Computed values

(0 0 1) MgAg2SiTe4 surface [I-42m, no. 121] / r²SCAN+rVV10 / IP: 5.17 eV
lithium gold sulfide LiAuS [Fddd, no. 70], (0 1 1)-oriented surface / r²SCAN+rVV10 / IP: 5.12 eV